PBEsol ΔSCF on r2SCAN+rVV10 geometries predicts that a surface In atom (bonded to 5 O, and to O of the adsorbate; 1.4 Å below the adsorbate-free surface's top heavy atom; one of 2 alike) beside the adsorbed product of the step O-H* + Ti(OiPr)4 → O-Ti(OiPr)3* + iPrOH on hydroxylated bixbyite In2O3(111), with 3.4 bridging OH per nm² (coverage 0.56 per nm²) (remark: its lab check passed, but had no case like this; the product may have lower forms) has a core-level In 3d5/2 binding-energy shift (relative to the substrate's own line) of 0.16 eV.